Simulation summary

Crystal & Space group & Case & Theory & Result & observed \\
\hline
trigonal titanium indium oxide (Ti6In2O) & P-3m1 & - & r2SCAN & D(E) averaged from about 0.2 eV below to about 0.2 eV above EF 0.923 states/eV per atom & - \\
orthorhombic Ag-Cu compound Ag5Cu & Amm2 & - & PET-OMAD-S (machine-learned potential) & lowest zone-center optical phonon frequency (negative if imaginary) 28.07 1/cm & - \\
orthorhombic Ca-Ag-Zn compound Ca2Ag5Zn5 & Pmmm & - & HISS & D(E) averaged from about 0.4 eV below to about 0.4 eV above EF 0.361 states/eV per atom & - \\
Ge2Ga2Bi2SeS & Pm & - & HSE06+D3 & energy relative to the composition-weighted average of GeGaBiSe and GeGaBiS in their P3m1 forms -0.970 meV atom⁻¹ & - \\
D024 Pd3Ti & - & - & r2SCAN & unit-cell parameter a 5.506 angstrom; length of lattice vector c 8.990 angstrom & a = 5.48 Å (hexagonal) \\
BaSnO3 & R-3 & (11-20) surface, 8.5 Å film & HSE06 & electron affinity χ 2.47 eV & BaSnO3 (Pm-3m): electron affinity = 3.91 eV \\
rhombohedral strontium tantalum niobium oxide (Sr3TaNbO8) & R3m & - & PBEsol & energy at which optical absorption first reaches 10 per micrometre 5.170 eV; reflectance (589 nm) 12.42 %; RI at 589 nm 2.089; optical constant k at λ = 589 nm 0.000; RI at 193 nm 2.420 & - \\
orthorhombic tantalum iron arsenide (TaFeAs) & Pnma & - & MS1 & D(E) averaged from about 0.4 eV below to about 0.4 eV above EF 0.447 states/eV per atom & - \\
Zr2IrZn & P21/m & (001) surface, 12.2 Å film & r2SCAN & electron work function 3.07 eV & - \\
hexagonal Nb-Rh-Al compound Nb2RhAl3 & P63/mmc & Nb_Rh (q = 0), cell size N_atoms = 36 & r2SCAN & average outward relaxation of the first-neighbor shell around the defect 0.118 angstrom; displacement d_max of the most displaced host atom 0.126 angstrom & - \\
AlGa3PSb3 & - & (11-20)-oriented slab, approximately 8 Å thick, indexed in the unit cell of the ordered structure & HISS & calculated min. direct gap 1.906 eV & - \\
zinc-blende cobalt mononitride & - & - & LDA & mean atomic volume 9.0 A^3/atom & - \\
(100)-oriented tetragonal Mo-Fe-Pt-Ni compound MoFePtNi surface & I-4m2 & thickness t = 5.4 Å & r2SCAN & electron work function 4.67 eV & - \\
ScInSe2 & R3m & (11-20) surface, 7.6 Å film & PBEsol & electron affinity χ 4.06 eV & - \\
tetragonal barium iridium silicide (BaIr4Si4) & I4/m & (001) facet, thickness t = 8.2 Å & vdW-DF3-opt2 & electron work function 4.56 eV & - \\
trigonal calcium nickel carbide (Ca2NiC2) & P-3m1 & - & HSE06 & D(E) averaged from about 0.2 eV below to about 0.2 eV above EF 0.402 states/eV per atom & - \\
hexagonal platinum (Pt) & P63/mmc & (0001) facet, thickness t = 11.5 Å & MEAM (force field) & γ_surf 1.65 J/m2 & Pt (phase not stated): mean surface energy = 2.28 J/m² (at melting point) \\
trigonal CaBaAsP & P3m1 & - & r2SCAN & arithmetic mean of the Voigt and Reuss shear moduli 26.91 GPa; E_Hill 67.18 GPa; energy relative to the composition-weighted average of BaCaAs2 and BaCaP2 in their P-6m2 forms 8.220 meV atom⁻¹; isotropic Poisson ratio (VRH) 0.248; polycrystalline longitudinal elastic wave velocity vl 4.552 km s⁻¹; vt (polycrystal) 2.634 km s⁻¹ & - \\
orthorhombic copper indium sulfide (CuInS2) & Pna21 & (010) facet, thickness t = 3.9 Å & PBEsol & electron affinity χ 4.06 eV & CuInS2 (chalcopyrite, I-42d): electron affinity = 4.04 eV \\
orthorhombic aluminum oxychloride (AlOCl) & Pca21 & atomically thin sheet, 2-layer stack & HSE12s & IP 9.29 eV & - \\
platinum copper antimonide (Pt6Cu5Sb) & - & (001)-oriented slab, around 12 Å in thickness, indices relative to the ordered structure's axes, outermost Cu exchanged for Au & PBEsol & D(E) averaged from about 0.2 eV below to about 0.2 eV above EF 0.476 states/eV per atom & - \\
(010)-oriented monoclinic HgCu2GeSSe3 surface & Cm & thickness t = 4.0 Å & HSE06 & IP 6.33 eV & - \\
4Ha-tantalum diselenide & - & - & rVV10 & D(E) averaged from about 0.4 eV below to about 0.4 eV above EF 0.690 states/eV per atom & - \\
hexagonal tantalum niobium vanadium nitride (TaNb2VN4) & P-6m2 & Ta_V (q = 0), relative to the pure elements, supercell of 32 atoms & r2SCAN & E_form -0.38 eV & - \\